Simulation summary

Within AMSET without the carriers' screening of phonons (r2SCAN's bands fitted to HSE06's, with spin-orbit coupling), SiBr₂Cl (C2/m, no. 12) is found to have an AMSET electron drift mobility at T = 600 K of 7 cm²/Vs, a peak n-type thermoelectric power factor S²σ at 600 K from AMSET of 1.7 μW/(cm K²), a S (AMSET, ne = 10¹⁹ cm⁻³, T = 600 K) of -382 μV/K, a ZT at optimal n-type doping (T = 600 K, assumed κL) of 0.10, an AMSET-calculated n-type mobility at 600 K along the axis with the second-highest mobility of 8 cm²/Vs and a Fröhlich scattering rate for electrons in the pristine material at 600 K of 189.9 per ps. Within AMSET without the carriers' screening of phonons (r2SCAN's bands fitted to HSE06's, with spin-orbit coupling), sulvanite-type VCu₃Te₄ is found to have an AMSET electron drift mobility at T = 600 K of 33 cm²/Vs, a peak n-type thermoelectric power factor S²σ at 600 K from AMSET of 56.0 μW/(cm K²), a S (AMSET, ne = 10¹⁹ cm⁻³, T = 600 K) of -530 μV/K, a ZT at optimal n-type doping (T = 600 K, assumed κL) of 1.56, an AMSET-calculated n-type mobility at 600 K along the axis with the second-highest mobility of 33 cm²/Vs and a Fröhlich scattering rate for electrons in the pristine material at 600 K of 35.5 per ps. Ca₃Li₄P₄ (Immm, no. 71) was studied in AMSET without the carriers' screening of phonons (r2SCAN's bands fitted to HSE06's, with spin-orbit coupling), where its AMSET electron drift mobility at T = 600 K equals 13 cm²/Vs, its peak n-type thermoelectric power factor S²σ at 600 K from AMSET equals 8.5 μW/(cm K²), its S (AMSET, ne = 10¹⁹ cm⁻³, T = 600 K) equals -388 μV/K, its ZT at optimal n-type doping (T = 600 K, assumed κL) equals 0.38, its AMSET-calculated n-type mobility at 600 K along the axis with the second-highest mobility equals 8 cm²/Vs and its Fröhlich scattering rate for electrons in the pristine material at 600 K equals 229.2 per ps. La₂SrTe₄ (I4̄2d, no. 122) was studied in AMSET without the carriers' screening of phonons (r2SCAN's bands fitted to HSE06's, with spin-orbit coupling), where its AMSET electron drift mobility at T = 600 K equals 14 cm²/Vs, its peak n-type thermoelectric power factor S²σ at 600 K from AMSET equals 12.8 μW/(cm K²), its S (AMSET, ne = 10¹⁹ cm⁻³, T = 600 K) equals -351 μV/K, its ZT at optimal n-type doping (T = 600 K, assumed κL) equals 0.39, its AMSET-calculated n-type mobility at 600 K along the axis with the second-highest mobility equals 11 cm²/Vs and its Fröhlich scattering rate for electrons in the pristine material at 600 K equals 177.4 per ps. Rb₂Te₃ (Pnma, no. 62) (temperature: 600, bands: hse06, carriers: electrons, doping: 19) was studied in AMSET without the carriers' screening of phonons (r2SCAN's bands fitted to HSE06's, with spin-orbit coupling), where its AMSET electron drift mobility at T = 600 K equals 10 cm²/Vs, its AMSET-calculated n-type mobility at 600 K along the axis with the second-highest mobility equals 5 cm²/Vs, its POP share of the total electron scattering rate at 600 K (pure crystal) equals 86 %, its Fröhlich scattering rate for electrons in the pristine material at 600 K equals 341.0 per ps, its AMSET-calculated mobility at 600 K for an electron concentration of 10¹⁹ cm⁻³ equals 9 cm²/Vs and its AMSET n-type conductivity at 600 K for n = 10¹⁹ cm⁻³ equals 15 S/cm. Within AMSET without the carriers' screening of phonons (r2SCAN's bands fitted to HSE06's, with spin-orbit coupling), AlSiP (R3m) is found to have an AMSET electron drift mobility at T = 600 K of 176 cm²/Vs, a S (AMSET, ne = 10¹⁹ cm⁻³, T = 600 K) of -437 μV/K, an AMSET-calculated n-type mobility at 600 K along the axis with the second-highest mobility of 242 cm²/Vs, a Fröhlich scattering rate for electrons in the pristine material at 600 K of 18.2 per ps, a POP share of the total electron scattering rate at 600 K (pure crystal) of 66 % and an AMSET n-type conductivity at 600 K for n = 10¹⁹ cm⁻³ of 147 S/cm. HgAg₂SiSe₂S₂ (C2, no. 5) was studied in AMSET without the carriers' screening of phonons (r2SCAN's bands fitted to HSE06's, with spin-orbit coupling), where its AMSET electron drift mobility at T = 600 K equals 54 cm²/Vs, its peak n-type thermoelectric power factor S²σ at 600 K from AMSET equals 3.1 μW/(cm K²), its S (AMSET, ne = 10¹⁹ cm⁻³, T = 600 K) equals -191 μV/K, its ZT at optimal n-type doping (T = 600 K, assumed κL) equals 0.16, its AMSET-calculated n-type mobility at 600 K along the axis with the second-highest mobility equals 59 cm²/Vs and its Fröhlich scattering rate for electrons in the pristine material at 600 K equals 145.9 per ps. Within AMSET without the carriers' screening of phonons (r2SCAN's bands fitted to HSE06's, with spin-orbit coupling), Zn2GaO2N (Cmc21) is found to have an AMSET electron drift mobility at T = 600 K of 72 cm²/Vs, a peak n-type thermoelectric power factor S²σ at 600 K from AMSET of 2.9 μW/(cm K²), a S (AMSET, ne = 10¹⁹ cm⁻³, T = 600 K) of -182 μV/K, a ZT at optimal n-type doping (T = 600 K, assumed κL) of 0.15, an AMSET-calculated n-type mobility at 600 K along the axis with the second-highest mobility of 73 cm²/Vs and a Fröhlich scattering rate for electrons in the pristine material at 600 K of 94.6 per ps. Within AMSET without the carriers' screening of phonons (r2SCAN's bands fitted to HSE06's, with spin-orbit coupling), InSe₃ (P1, no. 1) is found to have an AMSET electron drift mobility at T = 600 K of 33 cm²/Vs, a peak n-type thermoelectric power factor S²σ at 600 K from AMSET of 7.1 μW/(cm K²), a S (AMSET, ne = 10¹⁹ cm⁻³, T = 600 K) of -304 μV/K, a ZT at optimal n-type doping (T = 600 K, assumed κL) of 0.33, an AMSET-calculated n-type mobility at 600 K along the axis with the second-highest mobility of 25 cm²/Vs and a Fröhlich scattering rate for electrons in the pristine material at 600 K of 138.1 per ps. SnZnCu₂S₄ (I4̄, no. 82) was studied in AMSET without the carriers' screening of phonons (r2SCAN's bands fitted to HSE06's, with spin-orbit coupling), where its AMSET electron drift mobility at T = 600 K equals 215 cm²/Vs, its peak n-type thermoelectric power factor S²σ at 600 K from AMSET equals 7.4 μW/(cm K²), its S (AMSET, ne = 10¹⁹ cm⁻³, T = 600 K) equals -185 μV/K, its ZT at optimal n-type doping (T = 600 K, assumed κL) equals 0.36, its AMSET-calculated n-type mobility at 600 K along the axis with the second-highest mobility equals 214 cm²/Vs and its Fröhlich scattering rate for electrons in the pristine material at 600 K equals 34.4 per ps. HgMg₂S₃ (Fdd2, no. 43) was studied in AMSET without the carriers' screening of phonons (r2SCAN's bands fitted to HSE06's, with spin-orbit coupling), where its AMSET electron drift mobility at T = 600 K equals 29 cm²/Vs, its peak n-type thermoelectric power factor S²σ at 600 K from AMSET equals 2.5 μW/(cm K²), its S (AMSET, ne = 10¹⁹ cm⁻³, T = 600 K) equals -223 μV/K, its ZT at optimal n-type doping (T = 600 K, assumed κL) equals 0.13, its AMSET-calculated n-type mobility at 600 K along the axis with the second-highest mobility equals 27 cm²/Vs and its Fröhlich scattering rate for electrons in the pristine material at 600 K equals 206.6 per ps. ordered CdTe₀.₈S₀.₂ (I4̄, no. 82) (temperature: 600, bands: hse06, carriers: electrons, doping: 19) was studied in AMSET without the carriers' screening of phonons (r2SCAN's bands fitted to HSE06's, with spin-orbit coupling), where its AMSET electron drift mobility at T = 600 K equals 189 cm²/Vs, its AMSET-calculated n-type mobility at 600 K along the axis with the second-highest mobility equals 191 cm²/Vs, its POP share of the total electron scattering rate at 600 K (pure crystal) equals 97 %, its Fröhlich scattering rate for electrons in the pristine material at 600 K equals 72.2 per ps, its AMSET-calculated mobility at 600 K for an electron concentration of 10¹⁹ cm⁻³ equals 141 cm²/Vs and its AMSET n-type conductivity at 600 K for n = 10¹⁹ cm⁻³ equals 226 S/cm. Within AMSET without the carriers' screening of phonons (r2SCAN's bands fitted to HSE06's, with spin-orbit coupling), ordered Mg₀.₅Zn₀.₅Te (P4̄m2, no. 115) is found to have an AMSET electron drift mobility at T = 600 K of 119 cm²/Vs, a peak n-type thermoelectric power factor S²σ at 600 K from AMSET of 5.0 μW/(cm K²), a S (AMSET, ne = 10¹⁹ cm⁻³, T = 600 K) of -176 μV/K, a ZT at optimal n-type doping (T = 600 K, assumed κL) of 0.22, an AMSET-calculated n-type mobility at 600 K along the axis with the second-highest mobility of 125 cm²/Vs and a Fröhlich scattering rate for electrons in the pristine material at 600 K of 80.5 per ps. Within AMSET without the carriers' screening of phonons (r2SCAN's bands fitted to HSE06's, with spin-orbit coupling), Ga₂BiS₄ (P4/nnc, no. 126) is found to have an AMSET electron drift mobility at T = 600 K of 1 cm²/Vs, a peak n-type thermoelectric power factor S²σ at 600 K from AMSET of 1.1 μW/(cm K²), a S (AMSET, ne = 10¹⁹ cm⁻³, T = 600 K) of -480 μV/K, a ZT at optimal n-type doping (T = 600 K, assumed κL) of 0.06, an AMSET-calculated n-type mobility at 600 K along the axis with the second-highest mobility of 1 cm²/Vs and a Fröhlich scattering rate for electrons in the pristine material at 600 K of 416.8 per ps. CuLaBaTe₃ (Pnma, no. 62) was studied in AMSET without the carriers' screening of phonons (r2SCAN's bands fitted to HSE06's, with spin-orbit coupling), where its AMSET electron drift mobility at T = 600 K equals 16 cm²/Vs, its peak n-type thermoelectric power factor S²σ at 600 K from AMSET equals 3.8 μW/(cm K²), its S (AMSET, ne = 10¹⁹ cm⁻³, T = 600 K) equals -306 μV/K, its ZT at optimal n-type doping (T = 600 K, assumed κL) equals 0.19, its AMSET-calculated n-type mobility at 600 K along the axis with the second-highest mobility equals 11 cm²/Vs and its Fröhlich scattering rate for electrons in the pristine material at 600 K equals 220.0 per ps. Within AMSET without the carriers' screening of phonons (r2SCAN's bands fitted to HSE06's, with spin-orbit coupling), BeCu₂GeSe₄ (I4̄, no. 82) (temperature: 600, bands: hse06, carriers: electrons, doping: 19) is found to have an AMSET electron drift mobility at T = 600 K of 122 cm²/Vs, an AMSET-calculated n-type mobility at 600 K along the axis with the second-highest mobility of 125 cm²/Vs, a POP share of the total electron scattering rate at 600 K (pure crystal) of 83 %, a Fröhlich scattering rate for electrons in the pristine material at 600 K of 32.0 per ps, an AMSET-calculated mobility at 600 K for an electron concentration of 10¹⁹ cm⁻³ of 82 cm²/Vs and an AMSET n-type conductivity at 600 K for n = 10¹⁹ cm⁻³ of 131 S/cm. α-KNO₃ (Pnma, no. 62) was studied in AMSET without the carriers' screening of phonons (r2SCAN's bands fitted to HSE06's, with spin-orbit coupling), where its AMSET electron drift mobility at T = 600 K equals 0.0 cm²/Vs, its peak n-type thermoelectric power factor S²σ at 600 K from AMSET equals 0.6 μW/(cm K²), its S (AMSET, ne = 10¹⁹ cm⁻³, T = 600 K) equals -455 μV/K, its ZT at optimal n-type doping (T = 600 K, assumed κL) equals 0.03, its AMSET-calculated n-type mobility at 600 K along the axis with the second-highest mobility equals 0.0 cm²/Vs and its Fröhlich scattering rate for electrons in the pristine material at 600 K equals 1560.2 per ps. ordered CdTe₀.₂S₀.₈ (I4̄, no. 82) (temperature: 600, bands: hse06, carriers: electrons, doping: 19) was studied in AMSET without the carriers' screening of phonons (r2SCAN's bands fitted to HSE06's, with spin-orbit coupling), where its AMSET electron drift mobility at T = 600 K equals 103 cm²/Vs, its AMSET-calculated n-type mobility at 600 K along the axis with the second-highest mobility equals 104 cm²/Vs, its POP share of the total electron scattering rate at 600 K (pure crystal) equals 96 %, its Fröhlich scattering rate for electrons in the pristine material at 600 K equals 98.5 per ps, its AMSET-calculated mobility at 600 K for an electron concentration of 10¹⁹ cm⁻³ equals 80 cm²/Vs and its AMSET n-type conductivity at 600 K for n = 10¹⁹ cm⁻³ equals 127 S/cm. Na2CuAs (Cmcm) was studied in AMSET without the carriers' screening of phonons (r2SCAN's bands fitted to HSE06's, with spin-orbit coupling), where its AMSET electron drift mobility at T = 600 K equals 42 cm²/Vs, its peak n-type thermoelectric power factor S²σ at 600 K from AMSET equals 18.9 μW/(cm K²), its S (AMSET, ne = 10¹⁹ cm⁻³, T = 600 K) equals -358 μV/K, its ZT at optimal n-type doping (T = 600 K, assumed κL) equals 0.66, its AMSET-calculated n-type mobility at 600 K along the axis with the second-highest mobility equals 33 cm²/Vs and its Fröhlich scattering rate for electrons in the pristine material at 600 K equals 115.2 per ps. Within AMSET without the carriers' screening of phonons (r2SCAN's bands fitted to HSE06's, with spin-orbit coupling), stannite InZn₂CuS₄ is found to have an AMSET electron drift mobility at T = 600 K of 108 cm²/Vs, a peak n-type thermoelectric power factor S²σ at 600 K from AMSET of 4.6 μW/(cm K²), a S (AMSET, ne = 10¹⁹ cm⁻³, T = 600 K) of -186 μV/K, a ZT at optimal n-type doping (T = 600 K, assumed κL) of 0.23, an AMSET-calculated n-type mobility at 600 K along the axis with the second-highest mobility of 109 cm²/Vs and a Fröhlich scattering rate for electrons in the pristine material at 600 K of 72.9 per ps. In₁₀CuAgS₁₆ (P4̄m2, no. 115) was studied in AMSET without the carriers' screening of phonons (r2SCAN's bands fitted to HSE06's, with spin-orbit coupling), where its AMSET electron drift mobility at T = 600 K equals 129 cm²/Vs, its peak n-type thermoelectric power factor S²σ at 600 K from AMSET equals 3.8 μW/(cm K²), its S (AMSET, ne = 10¹⁹ cm⁻³, T = 600 K) equals -153 μV/K, its ZT at optimal n-type doping (T = 600 K, assumed κL) equals 0.19, its AMSET-calculated n-type mobility at 600 K along the axis with the second-highest mobility equals 130 cm²/Vs and its Fröhlich scattering rate for electrons in the pristine material at 600 K equals 85.4 per ps. Within AMSET without the carriers' screening of phonons (r2SCAN's bands fitted to HSE06's, with spin-orbit coupling), Ga₂Te₂Se (Cc, no. 9) (temperature: 600, bands: hse06, carriers: electrons, doping: 19) is found to have an AMSET electron drift mobility at T = 600 K of 40 cm²/Vs, an AMSET-calculated n-type mobility at 600 K along the axis with the second-highest mobility of 49 cm²/Vs, a POP share of the total electron scattering rate at 600 K (pure crystal) of 93 %, a Fröhlich scattering rate for electrons in the pristine material at 600 K of 104.2 per ps, an AMSET-calculated mobility at 600 K for an electron concentration of 10¹⁹ cm⁻³ of 33 cm²/Vs and an AMSET n-type conductivity at 600 K for n = 10¹⁹ cm⁻³ of 52 S/cm. Within AMSET without the carriers' screening of phonons (r2SCAN's bands fitted to HSE06's, with spin-orbit coupling), HfCu₄Se₄ (P4̄3m, no. 215) (temperature: 600, bands: hse06, carriers: electrons, doping: 19) is found to have an AMSET electron drift mobility at T = 600 K of 21 cm²/Vs, an AMSET-calculated n-type mobility at 600 K along the axis with the second-highest mobility of 21 cm²/Vs, a POP share of the total electron scattering rate at 600 K (pure crystal) of 93 %, a Fröhlich scattering rate for electrons in the pristine material at 600 K of 65.5 per ps, an AMSET-calculated mobility at 600 K for an electron concentration of 10¹⁹ cm⁻³ of 15 cm²/Vs and an AMSET n-type conductivity at 600 K for n = 10¹⁹ cm⁻³ of 25 S/cm. Within AMSET without the carriers' screening of phonons (r2SCAN's bands fitted to HSE06's, with spin-orbit coupling), ordered Ga₀.₂₅Al₀.₇₅As (P4̄3m, no. 215) is found to have an AMSET electron drift mobility at T = 600 K of 273 cm²/Vs, a peak n-type thermoelectric power factor S²σ at 600 K from AMSET of 32.5 μW/(cm K²), a S (AMSET, ne = 10¹⁹ cm⁻³, T = 600 K) of -236 μV/K, a ZT at optimal n-type doping (T = 600 K, assumed κL) of 0.59, an AMSET-calculated n-type mobility at 600 K along the axis with the second-highest mobility of 273 cm²/Vs and a Fröhlich scattering rate for electrons in the pristine material at 600 K of 27.7 per ps.